CuAu-ordered In0.5Ga0.5Sb (P-4m2, no. 115) by GGA-PBEsol => calculated density 5.666 g/cc, mean nearest-neighbor separation 2.702 Å, average nearest-neighbor distance around In (CN = 4) 2.793 Å, average nearest-neighbor distance around Ga (CN = 4) 2.672 Å
AlFe3Co2Ni2 (I4mm) by GGA-PBEsol => calculated density 8.030 g/cc, mean nearest-neighbor separation 2.422 Å, length of lattice vector a 4.033 Å, c-axis lattice parameter 10.93 Å, average nearest-neighbor distance around Fe (CN = 14) 2.595 Å, average nearest-neighbor distance around Al (CN = 14) 2.601 Å